{"formula": "CoNiMg14O16", "sg": "Pmmm", "xc": "r2SCAN+U", "DOS effective mass m_d* of the conduction band [m_0]": 17, "conduction band effective density of states N_c at 300 K [cm⁻³]": 1.8e+21, "energy difference from the first conduction band to the next with the same spin [eV]": 0.37, "hole mass [m_0]": 9.9, "effective hole mass for density of states calculations [m_0]": 9.0, "effective density of states at the valence band edge at 300 K [cm⁻³]": 6.7e+20}
{"formula": "CH4Co2O7P2", "sg": "C2/c", "xc": "r2SCAN+rVV10", "C11 [GPa]": 131, "C12 [GPa]": 53.8, "C13 [GPa]": 57.7, "C22 [GPa]": 118, "C23 [GPa]": 63.9, "C33 [GPa]": 135}
{"formula": "C18H14N2O5", "sg": "Cmc2_1", "xc": "r2SCAN+rVV10", "m_e* [m_0]": 6.50}
{"formula": "Pt4Sr2P3", "sg": "I-4m2", "xc": "r2SCAN", "reflectance at 450 nm [%]": 36, "reflectance at 550 nm [%]": 43, "reflectance at 633 nm [%]": 45, "reflectance at 650 nm [%]": 46}
{"formula": "SnZn2SiAs4", "sg": "I-42m", "xc": "r2SCAN + SOC", "VB split-off energy [eV]": 0.28, "SOC-induced valence-band spin splitting [meV]": 0.00, "linear-in-k valence-band spin-splitting parameter [eV Å]": 0.15, "conduction band spin-splitting energy [meV]": 0.00, "spin-splitting coefficient α for conduction electrons [eV Å]": 0.20}
{"formula": "Y2AuSn", "sg": "Amm2", "xc": "r2SCAN", "volume per atom [Å³ per atom]": 26}
{"formula": "AgAl5", "sg": "P-3m1", "xc": "r2SCAN", "resistivity–mean free path product along the worst axis [×10⁻¹⁶ Ω m²]": 9.80}
{"formula": "PdMg2Sr", "sg": "Cmcm", "xc": "r2SCAN", "ratio of absorption cross-section to particle volume for a small sphere suspended in water at wavelengths of 400 to 700 nm [μm²/μm³]": 34, "ratio of absorption cross-section to particle volume for a small sphere suspended in water at wavelengths of 700 to 1350 nm [μm²/μm³]": 4.3}